DFT results

stibnite antimony trisulfide, substitutional Sn impurity at the Sb site (Sn_{Sb}), on the 4c site with 5 S neighbours at a mean 2.70 Å by DFT-HSE06 → nearest-neighbour Sn–S distance, charge state +1 2.39 Å, off-centre displacement of the Sn atom at charge +1 0.55 Å, nearest-neighbour Sn–S distance, charge state -1 2.61 Å, off-centre displacement of the Sn atom at charge -1 0.22 Å